Calculated properties

- CaLaAgSeTe2 (space group Cmcm, #63): PBEsol (remark: without LO-TO splitting) highest Γ-point phonon frequency 160 cm⁻¹
- Sr2AlNbO6 (space group Fm-3m, #225), ε_[111] = +4.5%, uniaxial: LDA average high-frequency dielectric constant 4.661, zero-frequency electronic refractive index (directional average) 2.159, signed birefringence (nε − nω) 0.031
- MgHgSe2 (space group P-4m2): PBEsol computed electronic band gap 0.56 eV
- CsCl-type RuSi (space group Pm-3m), +3.38% shear strain between [110] and [001]: TM mean density of states in a window of roughly ±0.2 eV centred on EF 0.109 states/eV per atom, strain energy 4.200 meV/atom, τ 3.354 GPa